## Ca3LaGa2 in #26
r2SCAN results
formation energy per atom: -0.42 eV/atom